compound, symmetry, method, result
Ga2Ra, P6/mmm, r2SCAN meta-GGA, calculated band gap 0.00 eV
Ga6Rh5Ru, Immm, r2SCAN meta-GGA, energy of formation -0.69 eV/atom
CdSr2P2, Cmc21, r2SCAN+rVV10, calculated band gap 1.31 eV
Ga3PtTa2, P63/mmc, r2SCAN meta-GGA, mean Bader charge (Ta) 0.79 e; mean Bader charge (Pt) -1.60 e; mean Bader charge (Ga) 0.01 e
WK2F7, C2/c, r2SCAN+U, mean electron mass 19.00 m_e
Zn4PbSiTeO10, Pnma, r2SCAN meta-GGA, "electrons per atom (filled shells, Si 3p) 0.9; band centre from the valence band top (filled shells, Si 3p) -4.55 eV; electrons per atom (filled shells, Te 5s) 0.7; band centre from the valence band top (filled shells, Te 5s) -9.81 eV; electrons per atom (filled shells, Te 5p) 1.2; band centre from the valence band top (filled shells, Te 5p) -5.57 eV"
D03 Mg3Y, -, r2SCAN meta-GGA, shear modulus 29.7 GPa; Young's modulus 72.3 GPa; Poisson ratio 0.22; density 2.75 g/cm³; hydrostatic bulk modulus 42.7 GPa; universal anisotropy index 1.6
C24H30B2N2O2, P-1, r2SCAN+rVV10, electron mass (at 2° from a) 1.2 m_e; electron mass (at 6° from the normal to the ac plane) 41 m_e